SnF₄ on α-cristobalite SiO₂(101) with 4.9 single silanols per nm², coverage 0.61 × 10¹⁴ cm⁻², molecular state by r2SCAN+rVV10 (remark: this method missed its lab check) -> E_ads (negative for stable adsorption) -1.72 eV
NMe3 adsorbed on hydroxylated α-Al2O3(0001), with 15.3 bridging OH per nm², coverage 0.73 × 10¹⁴ cm⁻², molecular state by RPBE-D3//r2SCAN+rVV10 (remark: not checked against measurements) -> E_ads (negative for stable adsorption) -0.66 eV